Fe-doped 2H-MoSe2 (P63/mmc) with 4.17% of Mo sites substituted (6.7×10²⁰ cm⁻³), bulk layered crystal, periodic array of neutral dopants, at the undoped r2SCAN+rVV10 lattice, site symmetry mm2, no spin-orbit coupling; TASK on r²SCAN+rVV10 geometries (remark: not checked against measurements; another form is close in energy, and other methods may prefer it); calculated average position of the spin-minority impurity-derived gap band with respect to the valence band top 0.96 eV; calculated bottom of the dopant-induced minority-spin band in the bandgap, referenced to the top of the valence band 0.80 eV; calculated top of the minority-spin in-gap impurity band relative to the VBM 1.04 eV; degree of filling of the minority-spin dopant band in the forbidden gap 0.0 %; weight of the minority-spin in-gap impurity states on the Fe site 48 %; contribution from the neighbours of Fe to the impurity band in the band gap (minority spin) 6 %
AlP:Ge (F-43m, N_Ge = 7.6×10²⁰ cm⁻³, 3.12% of P sites), periodic array of neutral dopants, at the undoped r2SCAN lattice, site symmetry -43m, no spin-orbit coupling; DFT (r2SCAN) (remark: not checked against measurements; another form is close in energy, and other methods may prefer it; its carriers are neither clearly free nor bound; the valence band edge is ill-defined); calculated average position of the spin-minority impurity-derived gap band with respect to the valence band top 0.22 eV; calculated bottom of the dopant-induced minority-spin band in the bandgap, referenced to the top of the valence band -0.06 eV; calculated top of the minority-spin in-gap impurity band relative to the VBM 0.41 eV; degree of filling of the minority-spin dopant band in the forbidden gap 67 %; weight of the minority-spin in-gap impurity states on the Ge site 31 %; contribution from the neighbours of Ge to the impurity band in the band gap (minority spin) 16 %
cubic BN (F-43m) with Mg on 1.56% of the B sites (1.3×10²¹ cm⁻³), periodic array of neutral dopants, at the undoped r2SCAN lattice, no spin-orbit coupling; HSE06 on r²SCAN geometries (remark: not checked against measurements; its carriers are neither clearly free nor bound; the valence band edge is ill-defined); calculated average position of the spin-minority impurity-derived gap band with respect to the valence band top 0.36 eV; calculated bottom of the dopant-induced minority-spin band in the bandgap, referenced to the top of the valence band 0.27 eV; calculated top of the minority-spin in-gap impurity band relative to the VBM 0.45 eV; degree of filling of the minority-spin dopant band in the forbidden gap 56 %; weight of the minority-spin in-gap impurity states on the Mg site 5 %; contribution from the neighbours of Mg to the impurity band in the band gap (minority spin) 40 %